DFT results

With PBEsol+SOC, we obtain for Cr2FeN (No. 194) a density of states within about 0.2 eV of the Fermi energy of 0.975 states/eV per atom.